Computed values

GaSe, sheet, 2L, θ = 0°, Se aligned over a deeper Se atom | rev-vdW-DF2 | binding energy of the two layers 0.232 J/m²